cubic BAs (F-43m), Sb on As's site, neutral, 1e20 defects/cm³ / HSE06 (partly with r2SCAN force constants) + T-matrix and Boltzmann transport (remark: the same calculation in r2SCAN missed its lab check) / lattice thermal conductivity κL at 200 K 313 W/(m·K) / lattice thermal conductivity κL at 400 K 200 W/(m·K) / lattice thermal conductivity κL at 600 K 155 W/(m·K)
Si36F8O68 model of FSG (SiOF) containing 7 atom % F, reaction Si-O + H2O → Si-OH + H-O of one molecule with one Si-O bond, attack on Si bonded to 4 O, cleaving one typical 1.62 Å bond to O that bridges 2 Si at 150° / r2SCAN+rVV10 (remark: the glass is a bond-switching model) / zero-point contribution to the precursor-state energy (referenced to the gas-phase molecule and pristine glass) 0.08 eV / ΔE_ZPE at the TS (vs. free gas + empty glass) 0.02 eV / zero-point energy correction to the reaction energy (relative to the free gas and the empty glass) 0.11 eV
o-Hf0.5Zr0.5O2(100) on a-SiO2, Si atom (bonded to 4 O at 1.58 to 1.62 Å; 5.9 Å into the amorphous SiO2 from the interface) in a stack / HSE06 (remark: one small model of the interface; the alloy is an ordered stand-in) / silicon partial atomic charge (IAO scheme, ground state) 1.86 e
low-density a-InGaZnO4 model with ρ = 5.24 g·cm⁻³, O atom (neighbours Zn at 1.97 Å (which has 4 O), In at 2.04 Å (5 O), In at 2.05 Å (3 O); 5.2 Å from the defect) at an O vacancy holding one H (charge 0; as H on metal; the missing O was bonded to 2 Ga and 2 Zn; nearest metals Ga at 1.7 Å, Zn at 2.5 Å, Ga at 2.9 Å, In at 3.3 Å and Zn at 3.5 Å) / HSE06 on r2SCAN geometries (remark: not checked against measurements; a learned potential made the glass; this form is never the stable one in HSE06) / isotropic component of the ¹⁷O hyperfine tensor -71.6 MHz / smallest-magnitude principal component of the oxygen-17 hyperfine interaction -57.5 MHz / intermediate-magnitude principal component of the oxygen-17 hyperfine interaction -57.8 MHz / principal ¹⁷O hyperfine coupling constant of largest magnitude -99.4 MHz